Simulation summary

LC-ωPBE-D3(BJ)/SMD//B3LYP-D4 gives Si-C bond breaking by F⁻ in the water-solvated Si(OSiH₃)₂(OH)-CH₃ cluster model of a low-dielectric-constant organosilicate (3 further explicit waters, etchant at 1 mol/L, associative path) (remark: this method missed its lab check) a Gibbs free energy of the reactant complex relative to the separated reactants at 25 °C of 32.8 kJ mol⁻¹, a ΔG‡(TS1) vs. separated reactants (Si–F formation, 25 °C) of 68.2 kJ mol⁻¹, a G_rel of the intermediate (adduct, 25 °C, separated reactants as reference) of 55.9 kJ mol⁻¹, a relative free energy of TS2 at 25 °C (Si-C cleavage and H transfer, separated reactants taken as zero) of 184.7 kJ mol⁻¹ and a Gibbs energy ΔG of the post-reactive complex relative to the reactants at infinite separation (25 °C) of -45.7 kJ mol⁻¹.